Simulation summary

According to DFT-PBEsol, Ti5Pb4 in I4/mmm, no. 139 (using the Ti5In4 cell parameters) has an electronic density of states near the Fermi level (within about 0.2 eV) of 0.940 states/eV per atom, a spin polarization around the Fermi energy of -4.67 % and a maximum local spin moment of 0.289 μ_B.
According to SCAN, TiWMn in I4mm has an electronic density of states near the Fermi level (within about 0.2 eV) of 0.415 states/eV per atom and an average Fermi velocity of 5.515 10⁵ m/s.
At the rev-vdW-DF2 level, Pt3Se4 in R-3m, no. 166 shows an electronic density of states near the Fermi level (within about 0.2 eV) of 0.342 states/eV per atom.
At the DFT-PBEsol level, UNi4Al in F-43m, no. 216 (+3% biaxial strain parallel to (001), zero out-of-plane strain) shows an electronic density of states near the Fermi level (within about 0.2 eV) of 1.642 states/eV per atom, an E(ε) − E(0) of 28.25 meV atom⁻¹ and an average in-plane stress (σxx + σyy)/2 (tensile > 0) of 10.61 GPa.
At the DFT-HSE06 level, ReFeCoGe in F-43m shows an electronic density of states near the Fermi level (within about 0.2 eV) of 0.245 states/eV per atom, a spin polarization around the Fermi energy of 83.78 % and a maximum local spin moment of 2.028 μ_B.
According to HISS, Co3AuNi4 in Cm, no. 8 has an electronic density of states near the Fermi level (within about 0.2 eV) of 0.255 states/eV per atom, a spin polarization around the Fermi energy of -25.40 % and a maximum local spin moment of 2.243 μ_B.
At the BEEF-vdW level, ordered Ti2Te2.5S0.5 in C2/m, no. 12 shows an electronic density of states near the Fermi level (within about 0.2 eV) of 0.478 states/eV per atom.
At the r2SCAN+SOC level, HfSc2Pt2Ag3 in Amm2 (at 20 GPa) shows an electronic density of states near the Fermi level (within about 0.2 eV) of 0.488 states/eV per atom.